Simulation summary

## Hf2TiO5 (space group Pbca)
r2SCAN+U results
formation energy: -3.5 eV per atom